Computed values

| Compound | Symmetry | Case | Method | Remark | Energy relative to the Cmm2 ordering [meV atom⁻¹] |
|---|---|---|---|---|---|
| cubic TaLi3Se2Te2 | #216 | - | r²SCAN | doubtful: it includes the strain energy of another functional's geometry | 3.278 |
| orthorhombic ZrGe2SiO8 | #65 | - | rigid-ion Morse (force field) | - | 1.917 |
| orthorhombic ordered Cd0.25Zn0.75S0.5Te0.5 | #38 | Ima2 atomic arrangement | PET-MAD-S 1.6 (machine-learned potential) | - | 2.250 |
| tetragonal ordered In0.625Sc0.375N | #111 | - | GGA-PBEsol | - | 3.222 |
| tetragonal Ti2Sn3O10 (titanium tin oxide) | #136 | - | GGA-PBEsol | doubtful: it includes the strain energy of another functional's geometry | -5.693 |